DFT results

crystal; space group; method; C44 [GPa]; C55 [GPa]; C66 [GPa]; C15 [GPa]; C25 [GPa]; C35 [GPa]
TiTa6Ru2; C2/m; r2SCAN; 92.3; 86.4; 86.8; 5.8; -2.1; 9.7